{"compound": "double perovskite La₂NiTiO₆", "method": "r2SCAN+U", "modulus of elasticity in shear [GPa]": 83, "E [GPa]": 213}
{"compound": "Fe7 Ti6", "space_group": "I4/mmm", "method": "DFT (r2SCAN)", "modulus of elasticity in shear [GPa]": 100, "E [GPa]": 251}
{"compound": "Pb4 Se5 Sr1", "space_group": "I4/mmm", "method": "r2SCAN+rVV10", "modulus of elasticity in shear [GPa]": 29, "E [GPa]": 74}
{"compound": "In1 Lu1 S2", "space_group": "R3̄m", "method": "DFT (r2SCAN)", "modulus of elasticity in shear [GPa]": 28, "E [GPa]": 70}